Simulation summary

Calculations on the (110) facet of orthorhombic N1 Rh1 Zr3 (Cmcm) (6.2 Å slab) with r2SCAN+SOC yield a workfunction of 3.00 eV.

Calculations on the (100) surface of Fe3Pt2Ni (C2/m) (6.4 Å film) with HSE06 (remark: doubtful) yield a workfunction of 4.84 eV.

With SOGGA, we obtain for the (11-20) facet of hexagonal Li1 Pb1 Yb1 (P-6m2) (9.7 Å slab) a workfunction of 3.52 eV.

With HSE06, we obtain for the (001) facet of monoclinic Co2 Fe1 (C2/m) (7.9 Å slab) a workfunction of 3.74 eV.

Calculations on the (10-11) facet of rhombohedral Mo3 N2 (R-3c) (8.3 Å slab) with r²SCAN yield a workfunction of 4.04 eV.

With PBEsol, we obtain for a (001)-oriented slab of Ag3 Au2 Zn6 (ca. 10 Å thick, in the ordered crystal's own setting, outermost Au sites occupied by Hg) a workfunction of 4.49 eV.

With r²SCAN, we obtain for the (10-10) facet of hexagonal Cu6 Ta1 Ti2 (P6/mmm) (12.6 Å slab) a workfunction of 4.69 eV.

With BLYP, we obtain for the (010) facet of orthorhombic Al6 Ir5 Rh1 (Cmmm) (19.0 Å slab) a workfunction of 4.47 eV.